the gas-phase protolysis Si(CH3)3(N(CH3)2) + CH3C(O)OH → Si(CH3)3(OC(CH3)(O)) + HN(CH3)2 was studied in ωB97X-D3(BJ), where its 298 K reaction entropy at 1 bar equals -4.1 J/(mol K) and its reaction zero-point energy change ΔE_ZPE equals 1.3 kJ/mol.

The point defect C_O in α-Al2O3 (space group R-3c) (net spin 1 μB at charge +5 and 0 μB at charge +4, in a metastable form at charge +4) was studied in r2SCAN (remark: it has rearranged away from the named sites; one charge is never the lowest (negative U); the same atoms are lower as another defect; an unsure charge correction; one charge would lose its carrier to a band; such barriers missed their lab check, and real ones can be far lower), where its classical thermal barrier for hole capture from the 1D configuration-coordinate model, starting charge state +4 equals 0.62 eV.

Within r2SCAN+rVV10 on rescaled r2SCAN geometries, one O atom captured by the Ti monovacancy in Ti2CN (space group I4_1/amd) (O next to 5 Ti, host C displaced off the lattice sites) (remark: not checked against measurements; the lowest interstitial has a host atom off its site, which may take a high barrier to reach; in the undisturbed crystal it would dissolve less, bind to vacancies much more strongly and perhaps move faster) is found to have a binding energy of interstitial oxygen to the vacancy excluding ZPE (positive for attraction) of 4.21 eV and an O–vacancy binding energy (relative to interstitial O, positive for attraction, with r2SCAN ZPE correction) of 4.21 eV.

The band of the Si-O stretch of OH bonded to Si (mixed with the motion of the slab's own bonds; the higher in wavenumber of 2 such; 2 modes per cell) at the reacting site before the step O-HfCl3* + HCOOH → O-HfCl2(O2CH)* + HCl (earlier: HfCl4 binds at O-H and loses Cl as HCl) on hydroxylated α-cristobalite SiO2(101) (single silanols, 4.9 OH/nm²) (1.6 nm² cell) was studied in rev-vdW-DF2 (remark: such values missed their lab check in r2SCAN+rVV10), where its mean harmonic wavenumber weighted by IR intensity equals 958 cm-1.

the neutral complex [Ge(C4H4O6)(H2O)] in water (distorted trigonal pyramidal, singlet, ligand bound by 1 alcohol O and 1 carboxyl O, protonated at alcohol O and carboxyl O; ligand, in any protonation state: L-tartrate) was studied in ωB97M-V/SMD//B3LYP-D4 with no outer waters, where its ε_HOMO equals -9.920 eV, its LUMO level (possibly a diffuse orbital) equals 0.805 eV, its solvation energy from a continuum solvent model equals -136.8 kJ/mol and its μ equals 10.56 D.

Within r2SCAN + T-matrix and Boltzmann transport, the point defect Cr_C in diamond (C) (charge +1, 1 unpaired electron, no free-carrier scattering, 1e20 defects/cm³) (remark: this method missed its lab check on dopants that give free carriers; leaves out scattering by the defect's spin or reorientation; rough, as its electronic state depends on the k-points; sensitive to a small gap between the defect's levels) is found to have a k_L (T = 300 K, boundary scattering length 20 nm) of 59.9 W/m-K, a k_L (T = 300 K, boundary scattering length 100 nm) of 151 W/m-K and a k_L (T = 300 K, boundary scattering length 1000 nm) of 263 W/m-K.

the reaction Si2H6* + I* → SiH3SiH2* + HI* on Si-terminated HfSi(210) (axes b < c < a) was studied in RPBE//rev-vdW-DF2 (remark: an adsorbate has partly split; the barrier may be too low, as DFT didn't follow the whole path; the barrier may be far too high, as the path may not begin at the reactant's lowest pose), where its activation energy relative to the separately adsorbed reactants equals 1.80 eV.

Within HSE06, a vacancy of La in rhombohedral LaAlO3 (space group R-3c) (net spin 4 μB at charge +1 and 3 μB at charge 0) (remark: the spin is unsure; a real capture probably passes through an excited state; from an extrapolated curve; such barriers missed their lab check, and real ones can be far lower) is found to have a classical thermal barrier for hole capture from the 1D configuration-coordinate model, starting charge state 0 of 0.12 eV and a hole capture barrier from Marcus theory (initial charge state 0) of 0.12 eV.